RPBE on r2SCAN geometries gives scandium on a lattice site in Re [P63/mmc, hexagonal] (remark: not checked against measurements) a solution energy of Sc relative to bulk Sc of 1.19 eV.
rev-vdW-DF2 predicts that the reaction CpH* → (Cp)* + H* on Al/Ru-terminated RuAl(110) (remark: this method missed its lab check) has a barrier height from the adsorbed reactant to the transition state of 0.49 eV and a transition-state energy referenced to the vapour-phase reactant of -1.59 eV.
r2SCAN + T-matrix predicts that C on Ga's site in alpha-Ga2O3 [R-3c] (charge +1, C relaxed off the site) (remark: not checked against measurements; the defect's scattering is probably a little low; a charged defect's resonance can depend on the cell's size) has a first (lowest) phonon-scattering resonance frequency, from phase shifts, whether sharp or broad of 5.0 THz.
DFT (PBEsol) gives the band of the rock of CH2 bonded to C and Rh (one mode per cell) at the reacting site after the step ZnEt2 → ZnEt* + Et* on bare (111)-oriented Rh (1.0 nm² surface cell) (remark: not checked against measurements; the product may have lower forms) an IR intensity per cell with the field normal to the surface of 0.0 km/mol.
binary-encounter-Bethe (BEB) theory on G0W0 levels//ωB97X-D3(BJ) gives gaseous Au(C2H4) (name: (ethylene)gold) (remark: not checked against measurements) a Maxwellian electron-impact ionization rate coefficient at Te = 2 eV of 9.8e-16 m³/s, a Maxwellian electron-impact ionization rate coefficient at Te = 3 eV of 5.4e-15 m³/s, a Maxwellian electron-impact ionization rate coefficient at Te = 5 eV of 2.6e-14 m³/s and a Maxwellian electron-impact ionization rate coefficient at Te = 10 eV of 1.1e-13 m³/s.
ωB97X-D3(BJ) predicts that gaseous Y(NMe2)2(OH)⁻ (doublet, anion of: bis(dimethylamido)(hydroxo)yttrium) has an Y partial atomic charge (Hirshfeld) of 0.20 e, a Hirshfeld group charge per coordinated dimethylamide of -0.42 e, a Hirshfeld (stockholder) charge of coordinated OH of -0.37 e, a Hirshfeld spin density on Y of 0.88, a Hirshfeld spin population ρs of each NMe₂ ligand of 0.05 and an OH ligand Hirshfeld spin population of 0.01.
LAK on r2SCAN geometries predicts that a Ga atom (with a share of the trapped electrons; neighbours O at 1.92, 1.94 and 1.95 Å; nearest metal Ga at 2.68 Å; 1.64 Å from the defect) at an O vacancy (charge 0; the missing O was bonded to 3 Ga; nearest metals Ga at 1.5 Å, Ga at 1.6 Å, Ga at 2.6 Å, In at 3.1 Å and Ga at 3.4 Å) in amorphous oxide of In and Ga in the atomic ratio 1:2 (remark: such values missed their lab check; a learned potential made the glass) has a ⁷¹Ga C_Q of -24.1 MHz and an EFG asymmetry parameter η of 0.72.
r2SCAN ΔSCF on HSE06 geometries gives a Zn atom (bonded to 4 O at 1.91 to 2.15 Å; 2.1 Å from the defect's centre; 0.1 Å into the amorphous Al2O3 from the interface) at an O vacancy (charge +2; 1.0 Å into the amorphous InGaZn4O7 from the interface) in a stack of amorphous InGaZn4O7 capped with amorphous Al2O3 (remark: atoms' shifts narrowly missed their lab check; one small model of the interface; includes a wider rearrangement of the stack; includes this model's interface dipole) a Zn 2p binding energy shift relative to the average inside the defect-free amorphous InGaZn4O7 of 1.25 eV.
r2SCAN+rVV10//rev-vdW-DF2 gives SiH3Cl_ad on the Si termination of tetragonal WSi2(112) already bearing O adatoms at an areal density of 12.9 nm⁻² (supercell area of 1.24 nm²) (remark: the same calculation in rev-vdW-DF2 missed its lab check on clean surfaces; the surface itself rearranges; it may split as it lands; may include a further rebuilding of the surface; it binds differently on the clean surface) a change in adsorption energy relative to the clean surface (positive = weaker binding) of -0.14 eV.
optB88-vdW//rev-vdW-DF2 predicts that CHCCHCC on Al/Co-terminated CoAl(110) with 14.3 preadsorbed Al atoms/nm² (supercell area of 0.91 nm²) (remark: the same calculation in rev-vdW-DF2 missed its lab check on clean surfaces; the surface itself rearranges) has an E_f (vs. CH4(g), H2(g)) of 7.09 eV and a change in adsorption energy relative to the clean surface (positive = weaker binding) of 0.99 eV.
ωB97M-V//ωB97X-D3(BJ) gives the gas-phase ion-pair formation e⁻ + ScEt3 → ScEt2⁺ (rearranged) + C2H5⁻ + e⁻ (remark: not checked against measurements) a thermochemical threshold Eth(0 K) of 8.41 eV.
ωB97X-D3(BJ) predicts that the InCl3 + BBr3 → InBrCl2 + BBr2Cl TS (ligand exchange, gas phase) (reaction step 2 of 2 on the singlet potential energy surface) has a d(In–Cl) for the bond broken by the reaction of 2.62 angstrom, a Mayer bond order for the indium–chlorine bond that undergoes cleavage in the reaction of 0.36, a d(B–Br) for the bond broken by the reaction of 2.56 angstrom, a Mayer bond order for the boron–bromine bond that undergoes cleavage in the reaction of 0.41, a separation of the indium and bromine atoms between which the reaction forms a bond of 2.49 angstrom and a MBO(In–Br) for the bond formed during the reaction of 0.77.
r2SCAN+rVV10 gives Gd-doped polar orthorhombic Hf0.5Zr0.5O2 (Pca2₁) with Gd on 12.5% of cation sites and charge-compensating vacancies on 3.12% of O sites (Hf14Zr14Gd4O62 SQS supercell, one configuration, matched to the polar phase's (111) plane at 0% biaxial strain, own lowest-energy orientation) an ECN of Gd of 6.8, a mean bond length at Gd sites of 2.321 angstrom, an ECN of Hf of 6.5, a mean bond length at Hf sites of 2.123 angstrom, an ECN of Zr of 6.6 and a mean bond length at Zr sites of 2.145 angstrom.
r2SCAN ΔSCF on r2SCAN+rVV10 geometries gives a surface O atom (bonded to 2 Zr, and to Si of the adsorbate; level with the adsorbate-free surface's top heavy atom) beside intact adsorbed SiCl4 on clean m-ZrO2(-111) (adsorption density 0.75 nm⁻²) (remark: its lab check passed, but had no case like this; at best metastable, as a reacted form is lower) an O 1s core-level binding energy (CLBE, from the surface's pre-adsorption vacuum level, aligned to one measured peak) of 535.58 eV, an O 1s binding energy shift relative to the substrate peak of 0.43 eV, an initial-state contribution to the O 1s core-level shift relative to the substrate peak of -0.18 eV and a core-hole screening contribution to the O 1s BE shift relative to the substrate signal of 0.61 eV.
DD-RSH-CAM predicts that a substitutional erbium impurity at the yttrium site in trigonal YOF (remark: the carriers may be the host's own; a further charge may be stable) has a most positive stable charge state of 0.00 e.
DFT (r2SCAN) gives cleavage on the (0001) plane of PtCoO2 [R-3m] (delafossite structure, cut between atomic planes 2.00 Å apart, with O outermost on one side and Pt on the other) a dangling-bond density of the as-cut surface of 14.5 per nm² and a longitudinal modulus along the plane normal of 707 GPa.
RPBE predicts that B substituting for Si at the coincidence interface of tetragonal WSi2(110) with N-terminated TiN(111) (one solute atom per 0.71 nm², matched at 4:9 surface cells, rotated by 0.2°, TiN strained by 1.2% and 0.4%) (remark: the same calculation in r2SCAN missed its lab check; an idealized interface, with no sites tried inside the TiN; the fracture surfaces are metastable) has a Rice-Wang change in work of separation per solute atom, solute on the TiN fracture surface (negative if embrittling) of -0.37 eV.
HSE06 on r2SCAN geometries gives an In atom (with a share of the trapped electrons; neighbours O at 2.15, 2.15, 2.22 and 2.31 Å; H at 2.37 Å; nearest metal Ga at 2.74 Å; 2.03 Å from the defect) at an O vacancy holding one H (charge -1; as H on metal; the missing O was bonded to 1 In, 1 Ga and 2 Zn; nearest metals In at 2.0 Å, Zn at 2.0 Å, Zn at 2.1 Å, Ga at 2.2 Å and Zn at 3.4 Å) in a-In–Ga–Zn–O with cation ratio In:Ga:Zn = 1:1:2 (remark: such values missed their lab check, which had only other elements; a learned potential made the glass; metals trap two of the electrons, and in HSE06 such forms are almost never as stable as charge +1) a ¹¹⁵In NMR quadrupolar coupling parameter C_Q of -241 MHz and an EFG asymmetry parameter η of 0.20.
DFT (r2SCAN) gives a Zn atom (bonded to 4 O; 3.32 Å from the defect) at an O vacancy with one H 2.1 Å away (charge -1; as H on metal; the missing O was bonded to 1 In and 3 Zn; the metals nearest to the vacant site are Zn at 1.6 Å, Zn at 1.9 Å, In at 2.0 Å, Zn at 2.7 Å and Zn at 3.3 Å) in a-In–Ga–Zn–O with cation ratio In:Ga:Zn = 3:1:1 (remark: such values missed their lab check; a learned potential made the glass; it may ionize in a larger cell; metals trap two of the electrons, and in HSE06 such forms are almost never as stable as charge +1) a ⁶⁷Zn C_Q of -12.6 MHz and an EFG asymmetry parameter η of 0.79.
PBEsol on HSE06 geometries gives a substitutional vanadium impurity at the titanium site in anatase TiO2 [I41/amd, tetragonal] (charge 0, spin 1/2, about Cs symmetry, nucleus: Ti with 6 O at 1.90 to 1.99 Å, 3.01 Å from the atom with the most spin, mean of 2 alike) a net unpaired spin inside the atomic Voronoi polyhedron of 0.008 electrons.
DFT (r2SCAN) gives an O atom (neighbours In at 2.03 Å (which has 5 O), In at 2.05 Å (5 O), In at 2.08 Å (5 O); 3.04 Å from the defect) at interstitial H (charge -1; as H on metal; nearest metals Zn at 1.7 Å, Zn at 1.9 Å, In at 2.3 Å, Zn at 2.5 Å and Zn at 3.1 Å) in a-In–Ga–Zn–O with cation ratio In:Ga:Zn = 5:1:6 (remark: such values missed their lab check; a learned potential made the glass; usually not the lowest form at this charge; includes a lasting rearrangement of the glass) a C_Q(¹⁷O) of 4.58 MHz and an EFG asymmetry parameter η of 0.29.
HSE06 ΔSCF on r2SCAN+rVV10 geometries gives an N atom (in C4H13N2Si; bonded to 2 C and Si; accepting an H bond from O) of the adsorbed product of the step O-H* + SiH(NMe2)3 → O-SiH(NMe2)2* + HNMe2 on hydroxylated ZnO(10-10) surface of wurtzite with 3.0 terminal OH, 3.0 bridging OH and 3.0 H2O molecules per nm² (adsorption density 0.75 nm⁻²) (remark: its lab check passed, but had no case like this; the product may have lower forms) a N 1s core-level binding energy (CLBE, from the surface's pre-adsorption vacuum level, aligned to one measured peak) of 403.70 eV.
hybrid DFT (HSE06) gives Zr on Ge's site in Ge4SeS3 [P-1] (an ordered alloy, on the 2i site with 2 S + 1 Se neighbours at a mean 2.48 Å) a nearest-neighbour Zr–S distance, charge state +2 of 2.56 angstrom, a Zr displacement from the ideal lattice site, charge state +2 of 0.46 angstrom, a nearest-neighbour Zr–S distance, charge state +1 of 2.60 angstrom, a Zr displacement from the ideal lattice site, charge state +1 of 0.41 angstrom, a nearest-neighbour Zr–S distance, charge state 0 of 2.58 angstrom and a Zr displacement from the ideal lattice site, charge state 0 of 0.48 angstrom.
PBEsol on HSE06 geometries predicts that the complex formed by antisite gallium on the arsenic sublattice and antisite gallium on the arsenic sublattice in GaAs (charge 0, spin 1, about Cs symmetry, nucleus: Ga with 3 As at 2.44 to 2.45 Å and 1 Ga at 2.57 Å, 2.57 Å from the atom with the most spin, mean of 2 alike) (remark: the ground state is unsure; not a gapped ground state in this method; the isotropic part lacks core polarization) has an isotropic hf interaction constant a of ⁶⁹Ga of 146 MHz and an axial hyperfine coupling constant b of ⁶⁹Ga (with A∥ = a + 2b) of 26.0 MHz.
ωB97M-V/C-PCM//B3LYP-D4 predicts that the aqueous cleavage of the Si-Si bond of SiF3-SiH(SiH3)2 (a cluster model of silicon) by HF (3 further explicit waters, etchant at 1 mol/L, associative path) (remark: this method missed its lab check; B3LYP-D4 and ωB97M-V disagree, so the saddle may be misplaced; a lower path may exist) has a Gibbs energy of activation at 25 °C taken as the largest increase from the reactants or any preceding minimum of 95.7 kJ/mol and a log10 k (Eyring, per bond, k in s⁻¹, 25 °C, 1 M etchant) of -4.0.
rev-vdW-DF2 gives SiH3N(CH3)2* on Mo3Si(110) (Si-terminated) with 5.9 I per nm² pre-adsorbed (supercell area of 1.35 nm²) (remark: this method missed its lab check on clean surfaces; it binds differently on the clean surface) a change in adsorption energy relative to the clean surface (positive = weaker binding) of 1.88 eV.
r2SCAN+rVV10//rev-vdW-DF2 predicts that the reaction Ni(tmeda)Cl2* → NiCl2* + tmeda* on Al/Ni-terminated NiAl(110) precovered with 7.3 CH3 per nm² (1.64 nm² cell, tmeda: tetramethylethylenediamine) (remark: the same calculation in rev-vdW-DF2 missed its lab check on clean surfaces' barriers; the clean surface's value is doubtful; DFT didn't follow the whole path; may be bound too weakly, as this method favours another spin; it binds differently on the clean surface) has an ETS(covered) − ETS(clean), both relative to the gas phase of 0.67 eV.
optB88-vdW//rev-vdW-DF2 gives C2H5 adsorbed on Ru(0001) precovered with 1.9 (EtCp) per nm² (1.59 nm² cell) (remark: the same calculation in rev-vdW-DF2 missed its lab check on clean surfaces; the clean surface's cell may differ in width) a change in adsorption energy relative to the clean surface (positive = weaker binding) of 0.25 eV.
PBEsol ΔSCF on r2SCAN+rVV10 geometries gives a Si atom (in SiH3; bonded to 3 H, and to O of the surface) of the adsorbed product of the step O-H* + SiH3(NiPr2) → O-SiH3* + HNiPr2 on hydroxylated (-111) facet of m-HfO2 bearing 2.3 terminal and 2.3 bridging OH groups plus 2.3 adsorbed H2O per nm² (adsorption density 0.76 nm⁻²) (remark: its lab check passed, but had no case like this; the product may have lower forms) a Si 2p3/2 core-level binding energy (CLBE, from the surface's pre-adsorption vacuum level, aligned to one measured peak) of 105.99 eV.
hybrid DFT (HSE06) predicts that an O vacancy near the interface of HfO2 on GaN(0001) (3.5 Å into the amorphous HfO2 from interface 2, the N face, (000-1), of GaN against HfO2, at a site bonded to 4 Hf, Fermi level at the VBM of GaN, against O2 molecules) (remark: one site in one model; not checked against measurements) has a defect formation energy in charge state +1 of 3.00 eV and a defect formation energy in charge state 0 of 6.30 eV.
RPBE gives O diffusion along the coincidence interface of Ir(111) with N-terminated WC-type TaN(0001) (matched at 16:13 surface cells, rotated by 13.9°, TaN strained by 2.7% and 2.7%) (remark: the same calculation in r2SCAN missed its lab check; an idealized interface; metastable, as the host can rebuild around the defect; some host atoms leave their sites in the lowest form) a sum of migration energy along [-101] and any defect formation energy of 1.66 eV, a sum of migration energy along [1-21] and any defect formation energy of 1.66 eV, an activation energy difference relative to bulk diffusion, along the easiest direction of -0.97 eV and a segregation-corrected activation energy difference, Qgb + E_seg − Q_bulk (easiest direction) of -3.26 eV.
HSE06-D3//r2SCAN+rVV10 gives C2H6 on pristine rutile-type SnO2(110) (adsorbed without dissociation, 0.78/nm²) (remark: depends on the slab's thickness) an adsorption energy (negative if bound) of -0.56 eV.